A neutral vacant Te site (8-fold site) in K₆MnTe₄ (space group P6₃mc) (44-atom supercell) was studied in WC, where its net spin moment of the cell equals 20 μB and its largest spin moment on one atom equals 4.377 μB.

Within GGA-PBEsol, the (10-10) surface of Sc3FeIn3Ge2 (space group P-62m) (6.1 Å film) is found to have a net magnetic moment of 0.22 μB per atom.

Mg incorporated on the vanadium sublattice (site 1 of 2) in MnV₂ZrO₆ (space group R3) (substitution level 1/8) was studied in r2SCAN+rVV10, where its net spin moment of the cell equals 7 μB and its largest spin moment on one atom equals 4.258 μB.

Within HISS, Cl incorporated on the I sublattice in AlSeI (space group C2/m) (substitution level 1/12) is found to have a calculated widest gap near the Fermi level of 3.139 eV and a calculated gap between filled and empty levels of 3.139 eV.

Within evGW0@r2SCAN, Sb incorporated on the Se sublattice in CuAl₂AsSe₂ (space group I4̄m2) (substitution level 1/10) (remark: doubtful) is found to have a calculated widest gap near the Fermi level of 0.606 eV.

Within MGGAC, the (110) face of RhPSe (space group P2₁3) (t_film = 8.2 Å) is found to have an ionization potential of 4.73 eV.

The (110) face of Rb₂Co₂NiS₄ (space group Fmmm) (t_film = 4.9 Å) was studied in vdW-DF2, where its ionization potential equals 3.21 eV.

Within PET-OMat-S (machine-learned potential), Al incorporated on the Pt sublattice (site 3 of 3) in Pt₅Au (space group P4/mmm) (substitution level 1/20) is found to have a substitution energy of -2.77 eV.

Within HISS, the (112̄0) face of Cs₃Rb₂CuSb₂ (space group R3̄m) (t_film = 12.5 Å) is found to have a calculated smallest direct gap of 0.876 eV.

Within HSE12s, the (112̄0) face of KCaBiI₆ (space group P312) (t_film = 11.8 Å) is found to have a calculated smallest direct gap of 2.702 eV.

Within HISS, Ga incorporated on the Si sublattice in anticotunnite dimagnesium silicide (substitution level 1/16) is found to have a density of states within about 0.4 eV of the Fermi level of 0.156 states/eV per atom.

Mn substituting for Ir (next to 1 Co and 6 La) in La6Ir2CoAu (space group R3) (1 in 6) was studied in r²SCAN, where its substitution energy equals 2.52 eV.

Within HSE, Al incorporated on the Ga sublattice (4-fold site) in SrFeGa₄ (space group Pmma) (substitution level 1/16) (remark: doubtful: a label or description may not fit the structure that was computed) is found to have a net spin moment of the cell of 7.789 μB.

Within PET-OMat-S (machine-learned potential), RuNi (space group P3m1) is found to have a volume of 12.5 Å³ per atom.

Within HSE, I incorporated on the Se sublattice (next to 3 Cd and 1 Zn) in Cd₃ZnSe₂Te₂ (space group Pm) (substitution level 1/8) (remark: doubtful: it includes the strain energy of another functional's geometry) is found to have a substitution energy of 1.56 eV.

Pt incorporated on the Ag sublattice in La₆AuAg (space group C2/m) (substitution level 1/4) was studied in GGA-PBEsol, where its substitution energy equals -1.64 eV.

Within r2SCAN-L, a neutral vacant Ag site (10-fold site) in Ca₅Ag₃ (space group Fmmm) (32-atom supercell) is found to have a density of states within about 0.4 eV of the Fermi level of 0.729 states/eV per atom.

Sc incorporated on the Hf sublattice (13-fold site) in Hf₆RhSn₂ (space group P6̄2m) (substitution level 1/18) was studied in r²SCAN, where its substitution energy equals -0.23 eV.

A film, in (0001) orientation, of IrZn₂Ge (slab thickness of about 8 Å, indexed in the ordered cell, Zn atoms nearest the surface replaced with Cu) was studied in GGA-PBEsol, where its mean distance to the nearest neighbour equals 2.465 Å, its height between the outermost atoms equals 6.119 Å and its distance from a replaced site to the nearest atom of the rest of the film equals 2.442 Å.

A neutral vacant Ba site (site 2 of 2) in Ba₈Sb₅Te (space group I4̄) (28-atom cell, μi = μi(pure element)) was studied in GGA-PBEsol, where its formation energy equals 3.65 eV.

Within LDA, the (001) surface of Sc2Mo2C3 (space group C2/m) (5.2 Å film) (remark: doubtful: it includes the strain energy of another functional's geometry) is found to have a surface energy of 2.48 J/m².

Si incorporated on the Ga sublattice (11-fold site) in Mg₇Ga₄ (space group P6̄m2) (substitution level 1/12) was studied in r2SCAN+SOC, where its substitution energy equals 0.31 eV.

Within HSE, the (110) surface of TaVW4 (space group P4/mmm) (4.4 Å film) is found to have a work function of 4.74 eV.

Sr4Mg2BiP3 (space group Cm) was studied in PBEsol+D3(BJ) (remark: doubtful: it includes the strain energy of another functional's geometry), where its energy of mixing from Sr2MgBi2 and Sr2MgP2 in the Cmc21 structure equals 18.67 meV/atom.